First-principles data

optB88-vdW on rev-vdW-DF2 geometries run on bare Al(111) surface, ordered monolayer of the phosphonic acid C11H26NO3P (R-PO(OH)2 → RPO3H* + ½ H2, R = 11-aminoundecyl), 4.84 molecules per nm², 1 per cell (remark: not checked against measurements; noisy by about 0.05 eV) finished: substrate workfunction (WF) before SAM deposition = 4.26 eV
r2SCAN+rVV10 on rev-vdW-DF2 geometries run on bare Ir(111), ordered monolayer of the carboxylic acid C7H5F9O2 (R-COOH → RCOO* + ½ H2, R = 1H,1H,2H,2H-perfluorohexyl), 2.62 molecules per nm², 1 per cell (remark: not checked against measurements) finished: substrate workfunction (WF) before SAM deposition = 5.65 eV